First-principles data

Ca3Sn (No. 176)
functional: r2SCAN
unscreened free-carrier plasma energy ħω_p: 2.20 eV
smallest principal value of unscreened ħω_p: 2.10 eV
lowest plasmon frequency: 10.93 eV
solar absorptance of an opaque sample: 52 %
visible light transmittance of a 10 nm film: 21 %
hyperbolic window width: 0.00 eV

Mg4Ir7Si6 (No. 229)
functional: r2SCAN
unscreened free-carrier plasma energy ħω_p: 2.76 eV
lowest plasmon frequency: 21.51 eV
solar absorptance of an opaque sample: 55 %
visible light transmittance of a 10 nm film: 32 %
average interband ε₂ between 800 and 2500 nm: 20

Ba4MgAg (No. 123)
functional: r2SCAN
unscreened free-carrier plasma energy ħω_p: 2.45 eV
smallest principal value of unscreened ħω_p: 1.18 eV
lowest plasmon frequency: 7.48 eV
LSPR quality factor −ε′/ε″ (λ = 633 nm): 0.42
solar absorptance of an opaque sample: 47 %
visible light transmittance of a 10 nm film: 50 %

Zn3Ga2Al (No. 194)
functional: r2SCAN
unscreened free-carrier plasma energy ħω_p: 9.86 eV
smallest principal value of unscreened ħω_p: 9.53 eV
lowest plasmon frequency: 13.72 eV
LSPR quality factor −ε′/ε″ (λ = 633 nm): 4.6
solar absorptance of an opaque sample: 7 %
visible light transmittance of a 10 nm film: 11 %

Nb2Co2Zn (No. 127)
functional: r2SCAN
unscreened free-carrier plasma energy ħω_p: 2.73 eV
smallest principal value of unscreened ħω_p: 2.57 eV
lowest plasmon frequency: 16.67 eV
solar absorptance of an opaque sample: 42 %
visible light transmittance of a 10 nm film: 14 %
hyperbolic window width: 0.00 eV

LaNiIrSn2 (No. 129)
functional: r2SCAN
unscreened free-carrier plasma energy ħω_p: 3.72 eV
smallest principal value of unscreened ħω_p: 2.90 eV
lowest plasmon frequency: 14.01 eV
solar absorptance of an opaque sample: 47 %
visible light transmittance of a 10 nm film: 27 %
hyperbolic window width: 0.00 eV

Sc2Pt5Al (No. 55)
functional: r2SCAN
unscreened free-carrier plasma energy ħω_p: 2.96 eV
smallest principal value of unscreened ħω_p: 2.59 eV
lowest plasmon frequency: 12.58 eV
solar absorptance of an opaque sample: 43 %
visible light transmittance of a 10 nm film: 14 %
hyperbolic window width: 0.00 eV

Y2CuAl8 (No. 123)
functional: r2SCAN
unscreened free-carrier plasma energy ħω_p: 4.96 eV
smallest principal value of unscreened ħω_p: 3.61 eV
lowest plasmon frequency: 15.11 eV
solar absorptance of an opaque sample: 38 %
visible light transmittance of a 10 nm film: 14 %
hyperbolic window width: 0.00 eV

La2Ir3AuSb4 (P-4m2)
functional: r2SCAN
unscreened free-carrier plasma energy ħω_p: 3.85 eV
smallest principal value of unscreened ħω_p: 2.59 eV
lowest plasmon frequency: 15.39 eV
solar absorptance of an opaque sample: 49 %
visible light transmittance of a 10 nm film: 33 %
hyperbolic window width: 0.00 eV

Y3Pt4Ga4 (No. 71)
functional: r2SCAN
unscreened free-carrier plasma energy ħω_p: 4.05 eV
smallest principal value of unscreened ħω_p: 3.48 eV
lowest plasmon frequency: 14.27 eV
LSPR quality factor −ε′/ε″ (λ = 633 nm): 0.31
solar absorptance of an opaque sample: 39 %
visible light transmittance of a 10 nm film: 33 %

Pd4AgB (Immm)
functional: r2SCAN
unscreened free-carrier plasma energy ħω_p: 4.20 eV
smallest principal value of unscreened ħω_p: 4.10 eV
LSPR quality factor −ε′/ε″ (λ = 633 nm): 0.40
solar absorptance of an opaque sample: 34 %
visible light transmittance of a 10 nm film: 24 %
hyperbolic window width: 0.00 eV

MgZnAl3 (No. 11)
functional: r2SCAN
unscreened free-carrier plasma energy ħω_p: 7.18 eV
smallest principal value of unscreened ħω_p: 6.69 eV
lowest plasmon frequency: 14.08 eV
LSPR quality factor −ε′/ε″ (λ = 633 nm): 1.6
solar absorptance of an opaque sample: 15 %
visible light transmittance of a 10 nm film: 11 %

CeCuGe (No. 194)
functional: r2SCAN
unscreened free-carrier plasma energy ħω_p: 1.54 eV
smallest principal value of unscreened ħω_p: 0.75 eV
lowest plasmon frequency: 13.90 eV
solar absorptance of an opaque sample: 51 %
visible light transmittance of a 10 nm film: 31 %
hyperbolic window width: 0.00 eV

RuRh2Pt (I-4m2)
functional: r2SCAN
unscreened free-carrier plasma energy ħω_p: 7.75 eV
smallest principal value of unscreened ħω_p: 7.03 eV
lowest plasmon frequency: 8.88 eV
LSPR quality factor −ε′/ε″ (λ = 633 nm): 0.87
solar absorptance of an opaque sample: 18 %
visible light transmittance of a 10 nm film: 9 %

ZnPt2RhO6 (No. 65)
functional: r2SCAN
unscreened free-carrier plasma energy ħω_p: 2.25 eV
smallest principal value of unscreened ħω_p: 0.76 eV
lowest plasmon frequency: 1.30 eV
width of the transparent region above the plasmon frequency: 0.03 eV
solar absorptance of an opaque sample: 65 %
visible light transmittance of a 10 nm film: 51 %

NbIn (No. 139)
functional: r2SCAN
unscreened free-carrier plasma energy ħω_p: 3.50 eV
smallest principal value of unscreened ħω_p: 2.84 eV
lowest plasmon frequency: 14.41 eV
solar absorptance of an opaque sample: 45 %
visible light transmittance of a 10 nm film: 18 %
hyperbolic window width: 0.00 eV